Computed values

Compound & Case & Method & Remark & Quadrupole coupling C_Q of ¹⁷O [MHz] & Field-gradient asymmetry η \\
\hline
non-crystalline InGaZnO$_4$ formed by cooling at 3 kelvin per picosecond & O atom (bonded to 1 In, 2 Ga and 1 Zn; 2.77 Å from the defect) at an O vacancy holding two H (charge 0; as two H on metals; the missing O was bonded to 3 Ga; nearest metals Ga at 1.6 Å, Ga at 2.1 Å, Ga at 2.8 Å, Ga at 2.9 Å and Zn at 3.3 Å) & r2SCAN & such values missed their lab check; a learned potential made the glass; includes a lasting rearrangement of the glass; the sign means little, as η is near 1 & -2.70 & 0.97 \\